Calculated properties

Within r2SCAN meta-GGA, Ta₆InS₈ (P3̄) is found to have a magnetic moment per atom of 0.0 μB per atom.

PtLaSb (P6₃mc) was studied in r2SCAN meta-GGA, where its magnetic moment per atom equals 0.0 μB per atom.

Within r2SCAN meta-GGA, V₂MgO₄ (I4₁/amd) is found to have a magnetic moment per atom of 0.0 μB per atom.

TlNi₂Fe₆LaSb₂₄ (R3̄) was studied in r2SCAN meta-GGA, where its magnetic moment per atom equals 0.0 μB per atom.

Within r2SCAN meta-GGA, CaCuP3 (P212121) is found to have a magnetic moment per atom of 0.0 μB per atom.

SnCa₃Te₄ (Pm3̄m) was studied in r2SCAN+rVV10, where its magnetic moment per atom equals 0.0 μB per atom.

MoCrO₃ (R3c) was studied in r2SCAN+U, where its magnetic moment per atom equals 0.0 μB per atom.

Within r2SCAN meta-GGA, Al₃Ni₂Ge (Pnma) is found to have a magnetic moment per atom of 0.0 μB per atom.